Formula; Symmetry; Theory; Remark; net spin moment [μ_B/atom]
Ti3Rh; Fm-3m; MS0; not the ground state; 0.73